DFT results

Crystal	Symmetry	System	Method	Remark	Formation energy from the elements [eV atom⁻¹]
Pb4As2O	I4mm	-	HSE06	doubtful: it includes the strain energy of another functional's geometry	-0.16
Pb5Ge4Si7	Pm, #6	-	vdW-DF-C09	doubtful: it includes the strain energy of another functional's geometry	0.30
Sc-Pt-Ga compound Sc3Pt2Ga	Immm, #71	-	r2SCAN	-	-1.15
Ag-In-Bi compound Ag4InBi	F-43m, #216	-	TM	-	0.01
ordered Nb0.375Ta0.625	P4/mmm, #123	-	r2SCAN+rVV10	doubtful: it includes the strain energy of another functional's geometry	0.00
ordered PbSe0.4S0.4Te0.2	Immm, #71	-	PBEsol	-	-0.48
Ti-Co-Ga compound Ti2Co3Ga	R-3m, #166	-	MACE-MPA-0 (machine-learned potential)	-	-0.38
Ca-Ta-Nb-Co compound CaTaNbCo3	I4/mmm, #139	-	PBEsol	-	-0.03
thallium nickel scandium fluoride TlNiScF6	P312, #149	-	PBEsol	-	-2.66
lutetium hafnium nitride Lu3HfN4	Cmmm, #65	-	LAK	doubtful: it includes the strain energy of another functional's geometry	-1.96
C16H11IO	P1, #1	-	LDA	doubtful: it includes the strain energy of another functional's geometry	-0.07
PbCd3SSe3	P3m1	-	HSE06	-	-0.63
tungsten aluminum sulfide WAlS4	Cmmm, #65	-	BEEF-vdW	-	-0.58
Sr6In2O	Fm-3m	-	PBEsol	-	-0.81
calcium lanthanum iridium oxide CaLa2IrO6	R-3, #148	-	LDA	doubtful: it includes the strain energy of another functional's geometry	-2.92
barium bismuth oxide Ba2Bi2O7	Imma, #74	-	MACE-MPA-0 (machine-learned potential)	-	-1.80
barium yttrium oxide BaY2O2	I4/mmm, #139	-	PBEsol	-	-2.37
scandium iron zinc germanide Sc2FeZn4Ge2	I4/mmm, #139	ferromagnetic configuration	LDA	doubtful: it includes the strain energy of another functional's geometry	-0.31
Ag-Au-In compound AgAuIn4	Amm2, #38	-	r2SCAN+SOC	doubtful: it includes the strain energy of another functional's geometry	-0.08
hafnium zirconium niobium oxide Hf2ZrNbO8	P-42m, #111	-	LDA	doubtful: it includes the strain energy of another functional's geometry	-3.57
Pb3SiO	Pm-3m	-	MACE-MPA-0 (machine-learned potential)	-	-0.12
hafnium palladium nickel silicide HfPdNi2Si4	Pm, #6	-	SevenNet-l3i5 (machine-learned potential)	-	-0.55
Fe-Co-Ga compound FeCo5Ga6	Immm, #71	-	PBEsol	-	-0.30
In4GaP4Bi	R3m, #160	-	r2SCAN	-	-0.29
Co-Ni-Ag-Al compound CoNiAg2Al6	Amm2, #38	-	BEEF-vdW	doubtful: it includes the strain energy of another functional's geometry	-0.14
La-Pd-Cu-Zn compound LaPdCuZn	R3m, #160	-	RPA@r2SCAN	-	-0.48
Cd-Mn-Pt compound Cd5MnPt6	Immm, #71	-	PBEsol	-	-0.31
potassium gold fluoride KAuF4	P4/mmm, #123	-	r2SCAN	-	-1.72
La-Au-Ag compound LaAu4Ag	F-43m, #216	-	PBEsol	-	-0.47
Ca-Li-Al compound Ca2Li5Al2	P4/mmm, #123	-	optPBE-vdW	-	-0.04
Ni2V3GeSi4	Amm2, #38	-	PBEsol	-	-0.39
AgCdSbS4	C2	C2 order	MACE-MPA-0 (machine-learned potential)	doubtful: it relaxed to a cell whose proportions differ from the given one's by over 8%	-0.07